DFT results

Crystal  Symmetry  System  Functional  Lowest ω<sub>opt</sub>(Γ) (< 0 if imaginary) [1/cm]
GaAl<sub>5</sub>N<sub>5</sub>P  R3, #146  -  SG4  162.4
InBiO4  Cmmm  -0.75% biaxial strain in the (001) plane  SevenNet-l3i5 (machine-learned potential)  70.98
FeNi<sub>7</sub>  Fm-3m, #225  -  MACE-MPA-0 (machine-learned potential)  133.8
InAl3P3Sb  P3m1  on the lattice of InAl3P3As  MACE-MPA-0 (machine-learned potential)  44.02
CdMgSSe  Cm, #8  -  DFT-PBEsol  36.79
LuScTe<sub>2</sub>BrCl  Pmm2, #25  -  r2SCAN+D3(BJ)  51.67
InMg  P4/mmm, #123  -  AM05  146.8
Ta<sub>3</sub>NbCo<sub>2</sub>  Fmm2, #42  -  DFT (r2SCAN)  96.90
Ca<sub>3</sub>Zn<sub>3</sub>BiP<sub>2</sub>H<sub>3</sub>  R3, #146  -  PET-OMat-S (machine-learned potential)  64.44
ZrRuS  F-43m, #216  -  DFT (r2SCAN)  209.8
YCo<sub>2</sub>SiSb  I4mm, #107  -  DFT (r2SCAN)  132.0
Xe  P63/mmc  at 4.5 GPa  DFT (LDA)  47.11
CdMg<sub>3</sub>Se<sub>3</sub>Te  R3m, #160  -  DFT (r2SCAN)  55.28
B<sub>5</sub>PAsSb<sub>3</sub>  R3m, #160  +0.75% isotropic strain within the (10-10) plane  hybrid DFT (HSE06)  73.60
LaNiAl<sub>3</sub>  I4mm, #107  -  SOGGA  103.2
OI<sub>2</sub>  I4<sub>1</sub>/amd, #141  -  rVV10  33.15